First-principles data

Formula  Symmetry  Case  Theory  Remark  Result
Mg2KGaS4  I-42m  -  DFT (LDA)  -  formation enthalpy -1.33 eV per atom
Ti7TaC4  R3m  -  hybrid DFT (HSE06)  -  c33 341.0 GPa; c44 66.86 GPa; ν_VRH 0.299; isotropic aggregate V_P 6.669 km s⁻¹; transverse wave speed c_T in a polycrystalline solid 3.568 km s⁻¹; elastic Debye temperature θ_D 501.4 K
Sn2SeS3  R-3m  +1.2% (0001) biaxial strain  DFT (r2SCAN)  without LO-TO splitting  top zone-centre optical mode 309 cm^-1
Lu4N2O3  C2/m  -  hybrid DFT (HSE06)  -  calculated lowest direct bandgap 3.281 eV
Rb5AgSOTe  P4mm  -  mBEEF  doubtful  hole effective mass m_h* harmonically averaged over directions 2.934 m₀
Sr3Ca3Pt3Ag2Au  C2  -  DFT (r2SCAN)  -  formation enthalpy -0.70 eV per atom
Ga2AlN2P  Imm2  +0.8% biaxial strain in the (001) plane  DFT (r2SCAN)  -  strain energy 1.102 meV/atom; average of the two in-plane principal stresses (tension taken as positive) 1.642 GPa
Ba2Al  I4/mmm  -  vdW-DF2  -  calculated E_gap 0.00 eV
SnSi11  P3m1  -  DFT (r2SCAN)  -  theoretical density 2.790 g/cm³; avg. NN distance r_NN 2.380 Å; lattice parameter along the a axis 3.893 Å; lattice parameter c 19.39 Å; average distance from the Sn site to its 4 nearest neighbors 2.518 Å
AlZn3  R-3m  -3% biaxial strain in the (0001) plane  DFT (r2SCAN)  -  lattice parameter along the a axis 5.416 Å; lattice parameter c 7.008 Å; theoretical density 6.243 g/cm³; avg. NN distance r_NN 2.708 Å; minimum first-shell distance around Zn 2.708 Å; maximum distance from Zn to its first-shell neighbors 2.811 Å
NaAcPb2Se2S2  Imm2  -  optB88-vdW  -  calculated E_gap 0.93 eV
Ba2Ag  R-3m  -  DFT-PBEsol  -  near-Fermi-level density of states (DOS, window half-width ≈ 0.2 eV) 1.027 states/eV per atom; mean magnitude of the group velocity on the Fermi surface 3.542 10⁵ m/s; Hill shear modulus 4.82 GPa; aggregate Young's modulus Y (VRH) 12.65 GPa; c11 20.05 GPa; c12 10.35 GPa
Ti2Pt2GeSn  R3m  -  MN15  -  calculated lowest direct bandgap 2.904 eV
YTlSe2  P63/mmc  +2% (0001) biaxial strain  rev-vdW-DF2  -  calculated lowest direct bandgap 1.900 eV
CsRb2SbF6  R3  -  hybrid DFT (HSE06)  doubtful: it includes the strain energy of another functional's geometry  mixing enthalpy with respect to R3 Rb3SbF6 and R3 Cs3SbF6 3.073 meV/atom
Ag4CaSb2  R-3m  -  DFT-PBEsol  -  min. optical phonon freq. at Γ (imag. as negative) 49.37 cm^-1